Calculated properties

According to r2SCAN+rVV10, a surface Cu atom (bonded to 9 Cu, and to C of the adsorbate; 0.1 Å above the adsorbate-free surface's top heavy atom; one of 3 alike) beside intact adsorbed ScCp3 on pristine Cu(111) (coverage 1.14 per nm²) (remark: partly dissociated, with a bond stretched by over 18%) has a Cu-Cu bond length (min) of 2.50 angstrom, a length of the longest copper–copper bond of 2.62 angstrom and a copper–carbon bond distance to the adsorbate of 2.25 angstrom. At the level of a mean-field microkinetic model on optB88-vdW//rev-vdW-DF2 (worse than guessing on published processes), thermal ALD of Rh on Rh(100) from Rh(acac)(cod), then O3, then H2 (doses: 10 Pa for 2 s then 100 Pa for 10 s then 100 Pa for 10 s, with 5 s purges, acac: acetylacetonate, cod: 1,5-cyclooctadiene) (remark: this model missed its lab check; the model has no sink for the precursor's carbon, so any that stays limits growth; no sign that the precursor is stable; saturation is unsure, as dense layers rebuild the surface) shows an upper bound of the ALD temperature window, 50–400 °C scan of 400 °C. According to PBEsol on r2SCAN geometries, Nb substituting for Ag at an intrinsic stacking fault (ISF) on (111) in Ag (Fm-3m) (remark: not checked against measurements; this method finds another magnetic state) has a segregation energy at the site closest to the fault plane (negative = bound) of 0.073 eV and a segregation energy at the lowest-energy site near the fault (negative = bound) of 0.005 eV. At the r2SCAN+rVV10 on rev-vdW-DF2 geometries level, an ordered monolayer of the phosphonic acid C18H39O3P (R-PO(OH)2 → RPO3H* + ½ H2, R = octadecyl) on bare CoSi2(111), ending in a Si-Co-Si trilayer (3.28 molecules per nm², 2 per cell) (remark: not checked against measurements) shows a per-molecule reaction energy ΔEr (from the uncoated surface and gaseous reactant, ΔEr < 0 favorable) of -3.52 eV and a work function of the surface without the monolayer of 5.34 eV. According to r2SCAN+rVV10, the band of the rock of CH2 bonded to two C (mixed with the Si-O stretch of OH bonded to Ir and Si; bend of CH bonded to two C and Ir; the 2nd highest in wavenumber of 5 such; one mode per cell) at the reacting site after the step O-H* + Ir(EtCp)(cod) → O-Ir(cod)* + EtCpH (cod = 1,5-cyclooctadiene) on α-cristobalite SiO2(101) slab bearing 4.9 single silanols (≡Si-OH) per square nanometer of surface (1.6 nm² cell) (remark: such values missed their lab check in r2SCAN+rVV10; the product may have lower forms) has a harm. freq. of 853 1/cm. At the PBE0-D3(BJ)//ωB97X-D3(BJ) level, the gas-phase dissociation ScCl2(NMe2) → ScCl(NMe2) + Cl (remark: not checked against measurements) shows a bond dissociation energy (BDE) at 0 K of 5.32 eV. According to DFT-HSE06, Hf-site In near the a-HfO2/a-InGa3Zn2O8 interface (1.5 Å into the amorphous HfO2 from interface 1, at a site bonded to 5 O) (remark: one site in one model) has a net magnetic moment (spin only) in charge state 0 of 1 μB, a nearest-neighbour distance of the In atom (In–O), q = 0 of 2.050 angstrom, a net atomic charge on the In atom from IAO population analysis, charge state 0 of 1.21 e and a max. Hirshfeld spin per atom (O, q = 0) of 0.59 μB. According to PW6B95-D3(BJ)//ωB97X-D3(BJ), the reactant complex of the gas-phase oxidative addition Rh(CH2CHCH2)(CO) + CH3OH → RhH(CH2CHCH2)(CH3O)(CO) (singlet) (remark: not checked against measurements) has an enthalpy relative to the separated reactants at 298 K of -68.3 kJ mol⁻¹. At the PBEsol on r2SCAN geometries level, Si diffusing by the vacancy mechanism in zirconium carbide ZrC (Fm-3m) (on Zr's site, paired with a vacancy of Zr, rich limits set by the pure elements or spontaneous vacancies, ignoring other compounds) (remark: the same calculation in r2SCAN missed its lab check; a lower path may be missing; diffusion in real samples may be far faster) shows a Zr-rich activation energy for diffusion via equilibrium vacancies of 9.31 eV and a C-rich activation energy for diffusion via equilibrium vacancies of 8.34 eV. According to ωB97M-V/SMD//B3LYP-D4, the aqueous cleavage of the Si-H bond of Si-H at a corner of a ten-atom cage cut from silicon and capped with H, as on a (111) face (a cluster model of silicon) by water (helped by NH3) (3 further explicit waters, etchant at 1 mol/L, associative path) (remark: this method missed its lab check) has a free energy of activation ΔG_act (25 °C, max. rise from reactants or any prior minimum) of 115.9 kJ mol⁻¹, a log10 of the reaction rate per bond in 1/s from the Eyring equation at 25 °C with 1 M etchant of -7.5 and a log10 k_Eyring (second order, per bond, k in L mol⁻¹ s⁻¹, dilute limit, 25 °C) of -7.5. According to RPBE at r2SCAN's lattice, Be replacing Si adjacent to interstitial F in 4H-CSi (4H polytype, charge 0, Cs symmetry, local vibrational mode: the only one) (remark: may lie within the host's longitudinal optical band) has a harm. freq. of 977 1/cm. According to optB88-vdW//rev-vdW-DF2, CH3C(CH3)NCCH3(ads) → CH3C(CH3)N(ads) + CH3C(ads) on Ni2Al3(10-11) with Al termination (remark: the same calculation in rev-vdW-DF2 missed its lab check) has a reaction barrier measured from the adsorbed reactant of 1.01 eV. According to DFT-r2SCAN, a Ga atom (bonded to 5 O; 3.67 Å from the defect) at interstitial H (charge -1; as H on metal; nearest metals In at 1.7 Å, In at 3.0 Å, Ga at 3.1 Å, Ga at 3.3 Å and Ga at 3.6 Å) in amorphous multicomponent oxide with In, Ga and Zn cations in a mole ratio of 2:3:1 (remark: such values missed their lab check; a learned potential made the glass; usually not the lowest form at this charge; the sign means little, as η is near 1) has a ⁷¹Ga NMR quadrupolar coupling parameter C_Q of 10.5 MHz and an asymmetry parameter η of the electric field gradient tensor of 0.95. At the r2SCAN-D4//ωB97X-D3(BJ) level, the metathesis reaction SnCl4 + SiF4 → SnCl3F + SiClF3 in the gas phase (remark: not checked against measurements) shows a H(products) − H(reactants) at 298 K of 82.6 kJ mol⁻¹. At the HSE06 at r2SCAN's lattice level, Ga replacing In adjacent to N replacing O in cubic In2O3 (charge +3, C1 symmetry, local vibrational mode: the only one, mainly a stretch of O-N) (remark: its lab check passed, but had no case like this) shows a harm. freq. of 1547 1/cm. According to HSE06 on r2SCAN geometries, an In atom (bonded to 4 O; to 5 O without the defect; 2.69 Å from the defect) at an O vacancy (charge +2; the missing O was bonded to 4 In; nearest metals In at 2.2 Å, In at 2.4 Å, In at 2.5 Å, In at 2.7 Å and In at 3.6 Å) in amorphous multicomponent oxide with In, Ga and Zn cations in a mole ratio of 4:1:1 (remark: such values missed their lab check, which had only other elements; a learned potential made the glass) has a C_Q(¹¹⁵In) of 347 MHz. At the detailed balance with unit sticking on RPBE//rev-vdW-DF2 level, C2H4 adsorbed on Hf/N-terminated HfN(100) (remark: the same calculation in rev-vdW-DF2 missed its lab check on binding energies) shows a log10 k_des(200 °C) in s⁻¹ of 10.7, a log10 k_des(300 °C) in s⁻¹ of 11.6 and a log10 k_des(400 °C) in s⁻¹ of 12.3. At the LAK ΔSCF on r2SCAN geometries level, an O atom (bonded to 1 Al at 1.71 Å and 1 Ta at 1.90 Å with an angle of 139°; 2.0 Å into the amorphous Al2O3 from the electrode's outer plane) in a stack of amorphous Al2O3 layer between (001)-oriented TaN electrodes (remark: atoms' shifts narrowly missed their lab check; one small model of the interface; the stack has a lower, rebuilt form; the oxide's binding energies are probably too high) shows an O 1s CEBE (zero at EF, scale calibrated to one measured line) of 530.95 eV. At the HISS level, Mg replacing Zn adjacent to an In-site vacancy in indium gallium zinc oxide InGaZnO4 (P2/m) (with its cations ordered, on the In site with 6 O neighbours at a mean 2.19 Å, net spin 1 μB at charge -2 and 0 μB at charge -3) (remark: the same atoms are lower as another defect; the pair isn't bound at some charges; such values missed their lab check) shows a vertical photoluminescence energy for electron capture at charge -2 of 0.50 eV, a vertical optical ionization energy, electron to the conduction band, initial charge state -3 of 3.24 eV, a vertical transition energy for radiative hole capture, initial charge state -3 of 0.80 eV and a vertical optical ionization energy, hole to the valence band, initial charge state -2 of 3.55 eV. At the HSE06 ΔSCF on r2SCAN+rVV10 geometries level, a Br atom (bonded to Al of the surface; accepting an H bond from F) of reacted HBr (split into Br (on Al) and H (on F)) on AlN(0001), with three F for every four top Al atoms (coverage 1.00 per nm²) (remark: its lab check passed, but had no case like this; the slab has an unscreened polarization field; the slab's own field lowers the top's lines by roughly 0.55 eV against the substrate's; other products may be lower) shows a binding energy Eb of the bromine 3d5/2 level with respect to the vacuum level of the surface without adsorbates (calibrated to one measured line) of 75.88 eV. At the ωB97M-V//ωB97X-D3(BJ) level, gas-phase Co(acac)2 + NH2 -> Co(CH3C(O)CHC(CH2)O)(acac) + NH3 (acac: acetylacetonate) (remark: this method missed its lab check on transition metals' reaction enthalpies) shows a H(products) − H(reactants) at 298 K of -53.1 kJ mol⁻¹, a reaction Gibbs energy ΔrG at 100 °C and 1 bar of -53.9 kJ mol⁻¹, a reaction Gibbs energy ΔrG at 200 °C and 1 bar of -54.4 kJ mol⁻¹, a reaction Gibbs energy ΔrG at 300 °C and 1 bar of -55.0 kJ mol⁻¹ and a reaction Gibbs energy ΔrG at 400 °C and 1 bar of -55.6 kJ mol⁻¹. According to DFT-PBEsol, the Al-Sc compound Al3Sc (Pm-3m) (L12 structure, in biaxial tension in (100), equal strains in the plane, free along its normal) has an average biaxial true stress at 0.8% equibiaxial strain of 1.68 GPa, an average biaxial true stress at 2% equibiaxial strain of 3.95 GPa, an average biaxial true stress at 4% equibiaxial strain of 7.03 GPa, an average biaxial true stress at 6% equibiaxial strain of 9.30 GPa and an average biaxial true stress at 8% equibiaxial strain of 10.9 GPa. At the rev-vdW-DF2 level, Ni(iPr-dad)2 adsorbed on Ni/Si-terminated NiSi(111) precovered with 2.6 H per nm² (1.54 nm² cell, iPr-dad: 1,4-diisopropyl-1,4-diazabutadiene) (remark: this method missed its lab check on clean surfaces) shows an E_ads (negative if bound) of -1.32 eV. At the PBE0-D3(BJ)/SMD//B3LYP-D4 level, wet-etch cleavage of the Ge–O bond of Ge(GeH3)(OH)2–OGeH3 (Ge native-oxide cluster model) by OH⁻(aq) (3 further explicit waters, etchant at 1 mol/L, associative path) (remark: this method missed its lab check; the change with temperature is unreliable) shows a log10 of the reaction rate per bond in 1/s from the Eyring equation at 80 °C with 1 M etchant of 5.6. According to HISS, a near-interface H_i at the GaN(0001)/HfO2 interface (4.6 Å into the amorphous HfO2 from interface 2, the N face, (000-1), of GaN against HfO2, bonded to 1 O at charge +1, bonded to 3 Hf at charge -1) (remark: one site in one model; one charge is only metastable; the H stays a proton, with its electrons on the stack's own atoms; the same calculation in HSE06 missed its lab check) has an E(+1/0) − EV, with EV of GaN of 4.39 eV. According to RPBE//r2SCAN+rVV10, the etch step SOCl2(g) → Cl (on 1 Si) + SOCl (on 1 Si) (SOCl2 breaking its S-Cl bond) on Si(111)-(2×2) in the adatom/rest-atom reconstruction, adsorbate-free (1.54 nm² cell) (remark: not checked against measurements) has a pre-reaction adsorption energy, negative for a bound state of 0.02 eV, a reaction energy referenced to the separated reactants of -1.99 eV and an E_product − E_reactants for the same dissociation (reactants separated, product the lowest in energy found and possibly bonded otherwise than written) of -2.38 eV. At the rev-vdW-DF2 level, the band of the O-H stretch of hydrogen-bonded OH bonded to two Al (3 modes per cell) at the reacting site after the step O-H* + SiCl4 → O-SiCl3* + HCl on hydroxylated α-Al2O3(0001) with a bridging OH density of 15.3 nm⁻² (1.4 nm² cell) (remark: not checked against measurements; the product may have lower forms) shows an IR intensity per cell with the field normal to the surface of 280 km/mol. At the DFT-r2SCAN level, H_i near the Al2O3/InP(001) interface with In termination (6.1 Å into the InP from interface 2, the lower cation-terminated (001) face of InP against Al2O3, bonded to 1 P at charge +1, bonded to 1 In at charge -1) (remark: one site in one model; one charge is only metastable; the same calculation in HSE06 missed its lab check) shows an E(+1/0) − EV, with EV of InP of 1.20 eV. According to DD-PBE0 on HSE06 geometries, La replacing Hf adjacent to Mg replacing Hf in o-HfO2 (Pca21) (charge 0, spin 1/2, about C1 symmetry, nucleus: La with 8 O at 2.19 to 2.99 Å, part of the defect, 4.04 Å from the atom with the most spin) (remark: the electron may be partly the host's own; the isotropic part lacks core polarization) has an isotropic part of the ¹³⁹La hyperfine tensor of 0.43 MHz and an anisotropic ¹³⁹La hyperfine coupling constant b (A∥ = a + 2b) of 1.34 MHz. At the RPBE on r2SCAN geometries level, Re replacing Si in tungsten silicide WSi2 (I4/mmm) (remark: not checked against measurements; may not be converged with the cell's size) shows a defect formation energy of dissolved Re, chemical potentials fixed by bulk Re and bulk Si of 3.77 eV. At the DFT-HSE06 level, an O vacancy near the interface of Al-doped HfO2/SiO2 on Si(001) (0.8 Å into the amorphous SiO2 from interface 2, the first interface of SiO2 with HfO2, total charge 0, reaction: Si-Si + HF → Si-F + H-Si) (remark: one path at one site in one model; may include a change elsewhere in the stack; not checked against measurements) shows a barrier for the forward reaction of 0.83 eV, an activation energy of the reverse reaction of 2.25 eV and a reaction energy ΔEr (EFS − EIS) of -1.42 eV. According to r2SCAN+rVV10, an O atom (in C4O4W; bonded to C, and to Co of the surface) of the adsorbed product of the step W(CO)5* → W(CO)4* + CO* (earlier: W(CO)6 dissociates at its bond to CO) on pristine Co(0001) (coverage 1.19 per nm²) (remark: the product may have lower forms) has an internuclear distance of the oxygen-carbon bond of 1.21 angstrom, an O–Co(surf) bond length of 2.13 angstrom and a height above the topmost non-hydrogen atom of the adsorbate-free surface of 2.1 angstrom.